DFT results

| Crystal | Symmetry | Case | Functional | Remark | Result |
|---|---|---|---|---|---|
| orthorhombic intermetallic CrCo2 | Cmcm, no. 63 | -1% biaxial strain in the (001) plane | r²SCAN | - | average DOS within approximately ±0.2 eV of the Fermi level 1.055 states/eV per atom; E_strain 3.968 meV/atom; ⟨σ∥⟩ (tension positive) -6.427 GPa |
| Li3LaAs2 | P-3m1 | - | r²SCAN-L | - | optical absorption threshold at 10 per micron 1.428 eV; power reflection coefficient at 589 nm 37.22 %; index of refraction at 589 nm 3.688; extinction coefficient κ (λ = 589 nm) 1.233; index of refraction at 193 nm 1.202; extinction coefficient κ (λ = 193 nm) 2.291 |
| tetragonal Cu2 Hg1 S4 Si1 | I-42m, no. 121 | - | HSE06 | - | electron band mass 0.21 m_0 |
| monoclinic Bi2 I1 In1 S4 | C2/m, no. 12 | - | rSCAN | doubtful: it includes the strain energy of another functional's geometry | ΔHf -0.6 eV atom⁻¹ |
| AgGaCl4 | P-1 | - | SevenNet-0+D3(BJ) (machine-learned potential) | - | G_VRH 4.37 GPa; Young's modulus E in the Hill approximation 11.61 GPa; Voigt-Reuss-Hill Poisson ratio ν_VRH 0.330 |
| Ir5Ni3 | I-4m2 | -2.4% biaxial strain in the (001) plane | HISS+SOC | - | average DOS within approximately ±0.2 eV of the Fermi level 0.751 states/eV per atom |
| tetragonal mercury cadmium sulfide (HgCd4S5) | I-4, no. 82 | - | Stillinger-Weber (force field) | - | C44 42.90 GPa; Voigt-Reuss-Hill Poisson ratio ν_VRH 0.249; longitudinal acoustic velocity (polycrystalline average) 4.566 km/s; shear sound speed (polycrystalline) 2.640 km/s; Debye temperature from elastic constants 298.8 K |
| ZrMo3S5Te3 | P3m1 | - | LDA | - | calculated band gap 0.0 eV |
| tetragonal iron oxide (FeO) | I4/mmm, no. 139 | on the lattice of FeN | r²SCAN+SOC | - | total magnetic moment per atom 0.0 μB per atom |
| orthorhombic intermetallic TiAg | Imma, no. 74 | - | HSE12s | - | calculated band gap 0.0 eV |
| fluorite CaF2 | - | +1% uniaxial strain along [111] | MACE-MPA-0 (machine-learned potential) | - | E_strain 0.276 meV/atom; σ (uniaxial, tension positive) 0.632 GPa |
| monoclinic hafnium zirconium titanium selenide (HfZrTiSe6) | Cm, no. 8 | - | HSE06+D3(BJ) | - | calculated minimum direct band gap 0.755 eV |